DFT results

compound & symmetry & system & functional & remark & result \\
\hline
Mn2ZnC & R-3m & (11-20) surface, 5.6 Å film & DFT-HSE06 & - & density of states within about 0.2 eV of the Fermi level 0.349 states/eV per atom; spin polarisation near the Fermi level -17.36 %; largest spin moment on one atom 3.313 μB \\
MoNi8 & I4/mmm & (100) surface, 14.9 Å film & DFT-PBEsol & doubtful: the cells may be in different spin or electronic states, so their differences needn't come from the stated change & density of states within about 0.2 eV of the Fermi level 1.538 states/eV per atom \\